formula, system, functional, remark, result
free-standing (111) slab of monoclinic (P21/c) HfO2 with 6 cation layers, "bare, 1 La_Hf + 1 H_i per 49 Å² cell, dopants in the surface cation layer", one-shot HSE06 on r²SCAN+rVV10 orbitals and geometries, not checked against measurements, solution energy (taking up hexagonal La2O3 and H2O and giving off monoclinic HfO2) -1.861 eV per La
free-standing (111) slab of monoclinic (P21/c) Hf0.5Zr0.5O2 with 6 cation layers, "La-doped on Hf sites, 2 La and 1 O vacancy per 49 Å² cell, Hf and Zr alternating by plane, bare, dopants in the second cation layer", r²SCAN+rVV10, not checked against measurements, solution energy (taking up hexagonal La2O3 and giving off monoclinic HfO2) 0.101 eV per La; change on doping in the vacuum-level step (face near the dopants minus far face) -0.73 eV